First-principles data

Fe6AlGe in #187 was studied in HISS, where its density of states within about 0.4 eV of the Fermi level equals 0.302 states/eV per atom, its spin polarisation near the Fermi level equals -24.06 % and its largest spin moment on one atom equals 3.050 μB.
Within hybrid DFT (HSE06), Ti at the Zr position (Ti_Zr) in ZrNbV4 in #216 (site fraction 1/4) is found to have a density of states within about 0.4 eV of the Fermi level of 1.214 states/eV per atom.
Within DFT (PBEsol), Hf5Te8 in #12 is found to have a density of states within about 0.4 eV of the Fermi level of 0.454 states/eV per atom.
Within HSE12, Ga2Al2N3As in #1 is found to have a density of states within about 0.4 eV of the Fermi level of 0.024 states/eV per atom.
Ca substituting for Pt in PtCu3 in Pm-3m (1 in 8) was studied in hybrid DFT (HSE06), where its density of states within about 0.4 eV of the Fermi level equals 0.222 states/eV per atom.
Within hybrid DFT (HSE06), neutral B in an interstitial position (B_i) in Pt2Cu3Al4 in #10 (periodic cell with 36 atoms) is found to have a density of states within about 0.4 eV of the Fermi level of 0.288 states/eV per atom.
Within DFT (PBEsol), a neutral Ca-on-La antisite in BaCaLa in P4/nmm (24-atom cell) is found to have a density of states within about 0.4 eV of the Fermi level of 1.529 states/eV per atom.
Within DFT (r2SCAN), a two-dimensional (2D) nanosheet of Hf2TiSe2Te4 (remark: doubtful) is found to have a density of states within about 0.4 eV of the Fermi level of 0.231 states/eV per atom.
Within DFT (PBEsol), Ru at the Os position (Ru_Os) in B2 OsSi (site fraction 1/16) is found to have a density of states within about 0.4 eV of the Fermi level of 0.155 states/eV per atom.
Within DFT (PBEsol), Pd3Ge4 in #166 is found to have a density of states within about 0.4 eV of the Fermi level of 0.376 states/eV per atom.
Within SOGGA11, TiCoSi in #189 (remark: doubtful: the average over energy may be far from the value at the Fermi level itself, and can even change the other way) is found to have a density of states within about 0.4 eV of the Fermi level of 0.711 states/eV per atom.
A neutral W vacancy (V_W) in Nb6WZn in #139 (periodic cell with 32 atoms) was studied in vdW-DF, where its density of states within about 0.4 eV of the Fermi level equals 1.046 states/eV per atom.